Formula  Functional  Remark  Result
carbon ad-atom on a single freestanding sheet of 2H-phase MoS2  HSE06 hybrid DFT  the same atoms are lower as another defect; not checked against measurements  formation energy when neutral (from graphite) 5.38 eV
(Zr_WV_S) pair in suspended monolayer 2H-WS2  HSE06 hybrid DFT  a lower bound, as the guest's own compounds aren't counted; not checked against measurements  neutral defect formation energy under W-rich conditions, with μ_Zr referenced to hcp Zr 1.02 eV; neutral defect formation energy under S-rich conditions, with μ_Zr referenced to hcp Zr -0.35 eV
H substitutional at the Se site of freestanding single-layer 2H-WSe2  r2SCAN+rVV10  not checked against measurements  neutral-state formation energy with gaseous H2 and solid selenium as the reference phases 2.62 eV